First-principles data

When ordered Zr0.5Ti0.5As (P-6m2) (P-6m2 ordered phase, 9% dissimilar pairs) is calculated with BLYP, the heat of formation is -1.0 eV atom⁻¹.